Formula; System; Method; Remark; Result
NH3 adsorbed on fluorinated anatase TiO2(001), with 4.7 terminal F per nm²; adsorbed without dissociation, 0.78/nm²; r2SCAN+rVV10; the real surface's reconstruction is left out; "shortest N-Ti bond length between adsorbate and surface 2.19 Å; shortest H···F hydrogen-bond distance (adsorbate N-H donor) 2.18 Å; largest N-H bond length change upon adsorption 0.008 Å"
pyridine adsorbed on bare TiN(111), ending in Ti; adsorbed without dissociation, 1.08/nm²; rev-vdW-DF2; -; shortest N-Ti bond length between adsorbate and surface 2.12 Å